r²SCAN gives the (110) surface plane of Mg-Fe-Rh compound MgFe4Rh5 (P4/mmm) (4.2 Å film) an electron work function of 4.57 eV.
TM predicts that NiBiSe (P213) has a DOS within ~0.4 eV of EF of 0.500 states/eV per atom.